Q: What does LDA give for Cd2SnO4 (C2/m)?
A: The total-energy difference E − E_Pbam is 86.90 meV/atom.